Computed values

Compound; Symmetry; Case; Method; Result
NbRu2Fe (1 1 0); P4/mmm, no. 123; t_film = 8.8 Å; PBEsol; "avg. NN distance rNN 2.554 Å; slab thickness between the outermost nuclei 6.694 Å; shortest interatomic contact 2.490 Å"
Ti2NbAl3; P-3m1, no. 164; W on the Nb site (W_{Nb}), 1 out of 6; mBEEF; substitution energy 0.4 eV
Ti5Au2Al; I4/mmm, no. 139; -; optB88-vdW; density of states within about 0.2 eV of the Fermi energy 0.938 states/eV per atom
LaFI2; -; Ba on the La site (Ba_{La}) in a sheet, 1 out of 9; r2SCAN+rVV10; work function Φ 6.8 eV